1. initially bare 4H-SiC(11-20) after adsorption of 29.8 F per nm², 1.07 nm² surface cell: r2SCAN+rVV10 (remark: a rebuilt layer, which a real surface needn't reach; from a provisional projection) initial-state average ICOHP of the back bonds to C left unbroken, for surface Si that gains 1 added F neighbours -7.02 eV, mean ICOHP per intact Si–C back bond in the modified surface, surface Si carrying 1 added F -7.31 eV
2. reaction [Ni(C10H13N2O8)]⁻ + H2O ⇌ [Ni(C10H12N2O8)(H2O)]²⁻ + H⁺ in aqueous solution, ligand, in any protonation state: ethylenediaminetetraacetate: ωB97M-V/SMD//B3LYP-D4 with 12 explicit outer waters (remark: this method missed its lab check; the method's mean absolute error on like measurements is 1.6 log units; a species may have a lower form) pK_a at 25 °C 4.7, standard Gibbs energy of reaction (ΔrG°) at 25 °C 26.6 kJ/mol
3. single Nb adatom on suspended graphene with a 555-777 divacancy (3 pentagons, 3 heptagons), activated state for permeation through the membrane: r2SCAN+rVV10 atom–sheet distance, measured from the sheet's mid-plane 0.37 Å, Nb Bader charge 1.69 e, shortest Nb-C distance 1.94 Å, sheet distortion energy (E_dist) 9.60 eV
4. freestanding (001)-oriented Hf0.5Zr0.5O2 thin film 6 cation layers thick, cut from the ferroelectric orthorhombic Pca2_1 phase, polar axis c, Hf and Zr in alternate planes, 1×2 cell, with 2 × (OH⁻ added on the positive face and H⁺ added on the negative face), doped with 1 Y for Hf and 1 interstitial H per 53 Å² cell, dopants in the outermost cation layer at the polarization's positive face: r2SCAN+rVV10 (remark: this method missed its lab check; includes a lasting rearrangement of the host) E_seg(Y) relative to the slab's central layers (negative means segregation is preferred) -1.182 eV per Y
5. amorphous InGaZnO_x (In/Ga/Zn molar ratio 2/1/3), O atom (bonded to 4 Zn; 2.67 Å from the defect) at interstitial H (charge -1; as H on metal; nearest metals Zn at 1.7 Å, Zn at 1.8 Å, Zn at 1.9 Å, Ga at 3.5 Å and In at 3.5 Å): DFT-r2SCAN (remark: such values missed their lab check; a learned potential made the glass; usually not the lowest form at this charge; includes a lasting rearrangement of the glass; the sign means little, as η is near 1) electric quadrupole coupling constant C_Q of the O-17 nucleus 2.07 MHz, electric field gradient asymmetry parameter 0.91
6. magnesium monoxide (MgO) (No. 225), Pt incorporated on the Mg sublattice (PtMg), charge +1, spin 1/2, about D4h symmetry, nucleus: Mg with 6 O at 2.07 to 2.18 Å, 4.24 Å from the atom with the most spin, mean of 4 alike: r2SCAN on HSE06 geometries ²⁵Mg nuclear quadrupole coupling constant 4.60 MHz, net spin within the atom's Voronoi cell 0.001 electrons
7. a-SiO2 with 4.1 F atoms/nm², etch step (*O)SiF3 + HF(g) + H2O(g) → *OH + H2O(g) + SiF4(g) (HF breaking the last Si-O back bond, with H2O as the proton's relay; once the site has reacted with 2 HF), initial d(Si-F) = 1.56, 1.57, 1.57 Å and d(Si-O) = 1.60 Å at the reacting Si, 1.60 Å bond broken, cell area 1.45 nm²: HSE06-D3(BJ)//r2SCAN+rVV10 with a CCSD(T) cluster correction (remark: r2SCAN+rVV10 missed its lab check on barriers; a higher saddle may lie on the way; one patch of a glass that a learned potential made; one site of one small amorphous model; the saddle covers only part of the step; the saddle may be that of another motion; the surface is metastable, as it has a lower form) Ea (from the adsorbed state) 0.96 eV, ETS (relative to separated reactants) -0.03 eV, reverse activation barrier with respect to the adsorbed final state 0.76 eV, largest forward energy span between any two states of the reaction profile, including desorption 1.02 eV
8. gaseous CuH(hfac), name: (hexafluoroacetylacetonato)hydridocopper: G0W0@ωB97X-D3(BJ)//ωB97X-D3(BJ) (remark: not checked against measurements) binding energy of occupied level 7 counted down from the HOMO, degenerate levels counted once 12.6 eV, binding energy of occupied level 8 counted down from the HOMO, degenerate levels counted once 12.8 eV, binding energy of occupied level 9 counted down from the HOMO, degenerate levels counted once 12.9 eV, binding energy of occupied level 10 counted down from the HOMO, degenerate levels counted once 13.2 eV, binding energy of occupied level 11 counted down from the HOMO, degenerate levels counted once 13.4 eV, binding energy of occupied level 12 counted down from the HOMO, degenerate levels counted once 13.9 eV
9. cubic yttrium sesquioxide, Hf-Ca pair (HfY–CaY), charge +1, spin 1/2, on the Y site with 6 O at a mean 2.28 Å and the Y site with 6 O at a mean 2.28 Å, about C1 symmetry, nucleus: Ca with 6 O at 2.34 to 2.51 Å, part of the defect, 2.51 Å from the atom with the most spin: r2SCAN on HSE06 geometries ⁴³Ca quadrupolar coupling constant CQ -4.92 MHz, net spin within the atom's Voronoi cell -0.002 electrons
10. O vacancy with added Cl near the amorphous HfO2/amorphous SiO2 interface, 2.7 angstroms inside the HfO2 (amorphous) from interface 1: DFT-r2SCAN (remark: one site in one model; the glass itself may hold the carrier; involves a charge at which the stack's own anions bond to each other; the same calculation in HSE06 missed its lab check) ε(+3/+1) − E_VBM, a-HfO2 0.00 eV
11. silicon (111) surface with one OH bonded to every outermost atom, reacted MoO2Cl2 (split into Cl2MoO (on O) and O (on Si)), adsorbed at a surface density of 0.87 × 10¹⁴ per cm²: r2SCAN on r2SCAN+rVV10 geometries (remark: an idealized termination; other products may be lower) vacuum level (VL) shift due to the adsorbate, referenced to the adsorbate-free surface 1.49 eV
12. gold (Au) (No. 225), sheared along [1-10] on (111), cell otherwise free to relax: RPBE (remark: so low a stress is rough, and there may be a later peak) true stress in shear at 10.5% strain 0.58 GPa, true stress in shear at 14% strain 0.47 GPa, true stress in shear at 17.5% strain 0.35 GPa
13. SiO2/Si(001) at 1.5% biaxial tensile strain, Si atom (bonded to 1 H at 1.68 Å and 4 Si at 2.35 to 2.51 Å; bonded to the added H; 7.8 Å into the Si from the other interface) at interstitial H (charge -1; 8.8 Å into the Si from the interface) in a stack: DFT-HSE06 (remark: one small model of the interface) IAO partial charge on Si in the ground state 0.08 e
14. fluorinated wurtzite ZnO(10-10) with 11.9 F per nm², surface Zn atom (bonded to F and 2 O, and to Cl of the adsorbate; 1.0 Å below the adsorbate-free surface's top heavy atom) beside reacted SiCl4 (split into Cl3Si (on O) and Cl (on Zn)), adsorbed at a surface density of 0.75 × 10¹⁴ per cm²: HSE06 ΔSCF on r2SCAN+rVV10 geometries (remark: its lab check passed, but had no case like this; the surface is metastable, as it has a lower form; its calibration, in a metal, may not carry over; other products may be lower) Zn 2p3/2 core ionization energy (relative to the vacuum level of the surface with no adsorbate, calibrated using one experimental peak) 1028.84 eV
15. interstitial C near the interface of SiO2 on 4H-SiC(1-100), 5.1 Å into the amorphous SiO2 from interface 2, bonded to 1 O + 1 Si at charge +2, bonded to 1 O + 2 Si at charge -2: TASK (remark: one site in one model; includes a wider rearrangement of the stack; its depth differs with its charge; the same calculation in HSE06 missed its lab check) U_eff = E(q+1) + E(q−1) − 2E(q) at q = 0 2.78 eV, U_eff = E(q+1) + E(q−1) − 2E(q) at q = -1 0.66 eV
16. short-circuited Cu(001)/PbZr0.5Ti0.5O3(001)/Cu(001) capacitor with a tetragonal P4mm film, 16 cation planes thick, ending in (Zr,Ti)O2 below and PbO above, ordered alloy, fcc Cu strained to fit the film, single domain, polarized away from the top interface, planes counted from the interface that the polarization points away from: r2SCAN+rVV10 (remark: not checked against measurements; an interface reacted) g(EF) for cation layer 7 5.5e-06 per eV per cation, g(EF) for cation layer 8 2.2e-06 per eV per cation, g(EF) for cation layer 9 7.3e-07 per eV per cation, g(EF) for cation layer 10 1.6e-05 per eV per cation, g(EF) for cation layer 11 8.2e-06 per eV per cation, g(EF) for cation layer 12 0.00030 per eV per cation
17. product complex of the gas-phase protolysis Ir(EtCp)(CO)2 + HCl → IrCl(CO)2 + EtCpH, singlet; EtCpH: 1-ethylcyclopentadiene: PW6B95-D3(BJ)//ωB97X-D3(BJ) (remark: not checked against measurements) relative enthalpy at 298 K (vs. separated reactants) -24.7 kJ/mol
18. GaN(0001), with OH on three in four of the top Ga atoms and H2O on the rest, reaction O-H* + Si2Cl6 → O-Si(SiCl3)Cl2* + HCl (first ligand exchange; SiCl3 = trichlorosilyl), 1.05 nm² cell: transition-state theory on RPBE//r2SCAN+rVV10 (remark: r2SCAN+rVV10 missed its lab check on barriers; the polar slab has an unscreened field) base-10 logarithm of the per-site rate (s⁻¹, per free site) of barrier crossing from the gas at 1 Torr and 100 °C -20.1, base-10 logarithm of the per-site rate (s⁻¹, per free site) of barrier crossing from the gas at 1 Torr and 200 °C -16.0, base-10 logarithm of the per-site rate (s⁻¹, per free site) of barrier crossing from the gas at 1 Torr and 300 °C -13.3, base-10 logarithm of the per-site rate (s⁻¹, per free site) of barrier crossing from the gas at 1 Torr and 400 °C -11.3
19. single interstitial Ni atom in a-Si2N2O, EF = Eg/2 above the VBM: HSE06 on r2SCAN geometries (remark: not checked against measurements; a learned potential made the glass) lowest-energy charge state 0.00 e
20. substitutional Al on an Hf site near the amorphous HfO2/amorphous InGaZn4O7 interface, 1.0 Å into the amorphous HfO2 from interface 1, at a site bonded to 5 O, Fermi level at the VBM of amorphous InGaZn4O7, against fcc Al and hcp Hf: DFT-r2SCAN (remark: one site in one model; not checked against measurements) ΔHf (q = 0) 3.49 eV, ΔHf (q = -1) 3.73 eV
21. ordered AlSb0.5As0.5 (No. 115), S incorporated on the Sb sublattice (SSb), chemically ordered alloy: HSE06 + a hydrogenic model with r2SCAN's band mass (remark: spin-orbit coupling matters here, and is left out; this method missed its lab check) E(+1/0) - E_VBM 1.32 eV, donor ionization energy (+1/0) 0.02 eV
22. vacancy-compensated Mg-doped Pca2₁ HfO2, Mg on 3.12% of cation sites and vacancies on 1.56% of O sites, (001)-oriented film at +2% epitaxial strain, biaxial, one Hf31MgO63 special quasirandom structure, uniform switching in which polar layers become spacers and vice versa: HSE06 on r2SCAN+rVV10 geometries (remark: not checked against measurements; the path passes a structure below both polar states) activation barrier for ferroelectric switching 14.6 meV per formula unit
23. ScAl7N8 (Cm), Ir on Sc's site, an ordered alloy: r2SCAN with HSE06 band edges (remark: a charge may not be stable) minimum stable charge q_min -4 e
24. wurtzite AlN (P63mc), Au on Al's site, charge -1, spin 1/2, about C3v symmetry, nucleus: Al with 4 N at 1.86 to 1.91 Å, 3.11 Å from the atom with the most spin, mean of 3 alike: PBEsol on HSE06 geometries (remark: the isotropic part lacks core polarization) ²⁷Al isotropic hyperfine coupling constant -9.59 MHz, axial part b of the aluminum-27 hyperfine interaction (A∥ = A_iso + 2b) -0.44 MHz
25. bare monoclinic HfO2(001), ordered monolayer of the carboxylic acid C7HF5O2 (R-COOH → RCOO* + H*, R = pentafluorophenyl, H* on a surface anion): BEEF-vdW on rev-vdW-DF2 geometries (remark: this kind of calculation missed its lab check; at one density or more, includes a rearrangement of the surface; at one density or more, the reference surface relaxed to a lower form) packing density with the lowest energy per molecule among 1.9, 2.53 and 3.79 1.90 molecules/nm²
26. the reaction IrH(PF3)4* → Ir(PF3)4* + H* on Ir(111) precovered with 5.6 CO per nm², 1.61 nm² cell: r2SCAN+rVV10//rev-vdW-DF2 (remark: the same calculation in rev-vdW-DF2 missed its lab check on clean surfaces' barriers; an adsorbed state may be short-lived; the barrier may be too high, as the path starts above the reactants' lowest state) activation energy from the adsorbed reactant 0.80 eV
27. H-saturated diamond(110), reaction H* + H* → H2(g) (recombinative desorption) at two bonded surface atoms (C-H and C-H), 1.07 nm² surface cell: r2SCAN+rVV10 (remark: not checked against measurements) reaction energy including product desorption 3.43 eV, reaction energy to the adsorbed products, before desorption 3.36 eV, energy required to desorb the gaseous product 0.07 eV
28. germanium-I, S-Al pair (SGe–AlGe), spin state with total moment 0 μB for defect charge +1 and 1 μB for defect charge 0: DD-r2SCAN (remark: depends on the cell's size) configuration-coordinate difference ΔQ between the q = +1 and q = 0 equilibrium geometries 1.28 amu^½ Å, largest single-atom relaxation between charge states +1 and 0 0.06 Å
29. SiO2 on the polar faces of Al0.25Ga0.75N, N atom (bonded to 1 Al at 1.83 Å and 3 Ga at 1.96 to 2.06 Å; 2.8 Å from the defect's centre; 1.2 Å into the Al0.25Ga0.75N from the interface at the metal face (0001) of Al0.25Ga0.75N) at a Ga dangling bond (backed by three N) with added F (charge 0; 0.2 Å into the Al0.25Ga0.75N from the interface at the metal face (0001) of Al0.25Ga0.75N) in a stack: PBEsol ΔSCF on HSE06 geometries (remark: atoms' shifts narrowly missed their lab check; one small model of the interface) shift in the nitrogen 1s core-electron binding energy from its mean inside the pristine Al0.25Ga0.75N 0.43 eV, nitrogen 1s chemical shift excluding final-state screening, referred to the average photoemission line inside the Al0.25Ga0.75N without the defect 0.45 eV, final-state shift ΔE_fin(N 1s) relative to the defect-free Al0.25Ga0.75N interior mean -0.02 eV
30. ordered GeSe0.75S0.25 (No. 2), H incorporated on the S sublattice (HS), chemically ordered alloy: G0W0 from r2SCAN + r2SCAN+rVV10 relaxation energies (remark: not converged with the cell's size; not checked against measurements) E(+1/-1) - E_VBM 0.90 eV
31. gaseous Mo(CO)2(N2), name: dicarbonyl(dinitrogen)molybdenum: G0W0@ωB97X-D3(BJ)//ωB97X-D3(BJ) (remark: not checked against measurements) binding energy of occupied level 1 counted down from the HOMO, degenerate levels counted once 7.5 eV, binding energy of occupied level 2 counted down from the HOMO, degenerate levels counted once 7.7 eV, binding energy of occupied level 3 counted down from the HOMO, degenerate levels counted once 7.9 eV, binding energy of occupied level 4 counted down from the HOMO, degenerate levels counted once 13.8 eV, binding energy of occupied level 5 counted down from the HOMO, degenerate levels counted once 14.3 eV, binding energy of occupied level 6 counted down from the HOMO, degenerate levels counted once 14.8 eV
32. the third intermediate in the aqueous cleavage of the Si-Si bond of SiH2(OH)-SiH3 (a cluster model of silicon) by HF2⁻ with NH4⁺, 3 further explicit waters, etchant at 1 mol/L, its parts already together, associative path; at this point: with the bond broken and a new group on the center: ωB97M-V/SMD//B3LYP-D4 IAO-derived charge of the silicon center 1.45 e, q_IAO(leaving Si) -0.23 e